Calculated properties

At the WC level, TaRu2Ni3Al4 (P4mm) shows a DOS near EF (about ±0.2 eV) of 0.545 states/eV per atom.

According to SevenNet-0 (machine-learned potential), Mg2Cd3ZnS6 (P2/m) has a mean atomic volume of 19.8 Å³ per atom.

At the HSE06 level, KSc2NbO6 (R3) shows a heat of formation of -3.12 eV per atom.

According to HSE06, Tl2RuCl2Br4 (C2/m) has a calculated band gap Eg of 1.07 eV.

According to r²SCAN+rVV10, Li4Co3IrTe8 (R-3m) has a DOS near EF (about ±0.4 eV) of 0.288 states/eV per atom.

According to rev-vdW-DF2, NbWSe5 (P21/m) (+1.6% biaxial strain parallel to (100)) has a mean atomic volume of 22.1 Å³ per atom.

At the optB86b-vdW level, TiNi5 (C2/m) (remark: doubtful: it includes the strain energy of another functional's geometry) shows a heat of formation of -0.30 eV per atom.

At the AM05 level, LiMgNiPb (F-43m) shows a DOS near EF (about ±0.2 eV) of 0.335 states/eV per atom and a Fermi velocity averaged over the Fermi surface of 7.755 10⁵ m/s.